MgCd3S4 in P3m1 was studied in GGA-PBEsol (remark: without LO-TO splitting), where its highest zone-center phonon equals 356 cm⁻¹.
Al3GaAs3Sb in #8 was studied in PET-OMat-S (machine-learned potential) (remark: without LO-TO splitting), where its highest zone-center phonon equals 348 cm⁻¹.